pair of bare Mo(110) and, as its reference, amorphous SiO2 with 4.1 OH/nm², initial uptake of bis(tert-butylimido)bis(dimethylamido)molybdenum after the inhibitor ethanol (100 Pa; a full layer wherever it stays), precursor supplied at 10 Pa
functional: transition-state theory on r2SCAN+rVV10 (no better than guessing on published processes)
remark: this method missed its lab check on sticking probabilities; first steps on ideal surfaces, not a film's selectivity; one patch of a glass that a learned potential made; the limits are for a further step that takes 1 s or no time; the slab has a lower form; this approach missed its lab check on selectivity; uptake on Mo(110) is rough; uptake on SiO2 may be too high
lower bound on log10(r_uptake on Mo(110) / r_uptake on SiO2) at 150 °C: -37.4
lower bound on log10(r_uptake on Mo(110) / r_uptake on SiO2) at 250 °C: -32.4
lower bound on log10(r_uptake on Mo(110) / r_uptake on SiO2) at 350 °C: -29.1
upper limit of the common logarithm of the uptake rate on Mo(110) divided by that on SiO2, 150 °C: -21.0
upper limit of the common logarithm of the uptake rate on Mo(110) divided by that on SiO2, 250 °C: -19.0
upper limit of the common logarithm of the uptake rate on Mo(110) divided by that on SiO2, 350 °C: -17.5